Simulation summary

According to r²SCAN, TiTa2Mo6 (P-31m, No. 162) has a volume per atom of 16.1 Å^3/atom.
At the MACE-MPA-0+D3(BJ) (machine-learned potential) level, HfZr2S2Se4 (P3m1, No. 156) (under 3 GPa) shows a volume per atom of 22.0 Å^3/atom.